Computed values

HSE06 hybrid DFT run on Ba3YSb2O9 (P-3m1, No. 164) finished: average DOS within approximately ±0.4 eV of the Fermi level = 0.071 states/eV per atom
HSE06 hybrid DFT run on MnFe2Ni2 (R-3m, No. 166) finished: average DOS within approximately ±0.4 eV of the Fermi level = 0.282 states/eV per atom, spin polarization P close to the Fermi level = -14.71 %, largest local spin magnetic moment μ_spin = 4.026 μ_B
DFT-LDA run on WAlGe (I4mm) finished: average DOS within approximately ±0.4 eV of the Fermi level = 0.465 states/eV per atom
rev-vdW-DF2 run on Sb2Ga2STe5 (Cm, No. 8) finished: average DOS within approximately ±0.4 eV of the Fermi level = 0.283 states/eV per atom
HSE06 hybrid DFT run on CaMgLaAg (P4mm) finished: average DOS within approximately ±0.4 eV of the Fermi level = 0.694 states/eV per atom
DFT (PBEsol) run on Ga2Al3 (R-3m) finished: average DOS within approximately ±0.4 eV of the Fermi level = 0.377 states/eV per atom
r2SCAN+D3(BJ)-ATM run on LaScZn2 (P4/mmm, No. 123), hafnium-for-lanthanum substitution (Hf_La), 1 of 8 replaced finished: average DOS within approximately ±0.4 eV of the Fermi level = 0.845 states/eV per atom
DFT (PBEsol) run on CaPd2Sn (P63/mmc, No. 194), germanium-for-tin substitution (Ge_Sn), 1 of 8 replaced finished: average DOS within approximately ±0.4 eV of the Fermi level = 0.505 states/eV per atom